DFT results

DFT (LDA) run on AuLiSnZn in F-43m, no. 216, at 3 GPa finished: atomic volume = 16.1 Å3/atom
DFT-PBE run on NiPtSi2 in Pmn2_1, no. 31, -3% (001) biaxial strain finished: atomic volume = 13.5 Å3/atom
WC run on PTa in P-6m2, no. 187 finished: atomic volume = 15.6 Å3/atom
PBE+D3(BJ) run on Ge3N8Si2Sn in Pm, no. 6, +0.8% [100] uniaxial strain finished: electron band mass = 0.31 m0
PBE0@PBE run on Mo4S3Se5 in P3m1, no. 156, +0.8% (0001) biaxial strain finished: calculated min. direct gap = 2.285 eV
PBE+U run on LiO6V2Zn in R3, no. 146 finished: net magnetic moment μ = 0.10 μ_B/atom
SevenNet-l3i5 (machine-learned potential) run on CoNiCu2 in P4mm finished: ΔHf = 0.02 eV/atom
DFT-PBEsol run on Si4Ti2VW in Pmm2, no. 25, -0.75% (001) biaxial strain finished: electronic DOS in a window of about ±0.2 eV centered on the Fermi energy = 0.541 states/eV per atom